Computed values

At the HSE06 level, the (11-20) surface of Zr2Nb2C3 (space group R-3m) (4.8 Å film) (remark: doubtful: it includes the strain energy of another functional's geometry) shows a γ_surf of 2.91 J m⁻². At the PBEsol level, the (11-20) surface of Ba2AuN (space group R3m) (4.0 Å film) shows a γ_surf of 0.32 J m⁻². According to HSE06, the (110) face of tetragonal CoPtCu (space group P4mm) (7.6 Å thick film) (remark: doubtful: it includes the strain energy of another functional's geometry) has a γ_surf of 1.61 J m⁻². At the LDA level, the (110) surface of NbWGe4 (space group C2/m) (9.3 Å film) (remark: doubtful: it includes the strain energy of another functional's geometry) shows a γ_surf of 1.97 J m⁻². According to PBEsol, the (010) face of orthorhombic ordered PbS0.75Se0.25 (space group Pmmn) (9.0 Å thick film) has a γ_surf of 0.30 J m⁻². At the PBEsol level, the (100) face of tetragonal Pd6ZnSi (space group I4/mmm) (4.0 Å thick film) shows a γ_surf of 1.52 J m⁻². According to r2SCAN, the (100) face of tetragonal InGa4P2As3 (space group I-4m2) (4.0 Å thick film) has a γ_surf of 0.59 J m⁻². According to HSE06, the (001) face of cubic SrIrSi (space group P2_13) (9.7 Å thick film) (remark: doubtful: it includes the strain energy of another functional's geometry) has a γ_surf of 0.95 J m⁻².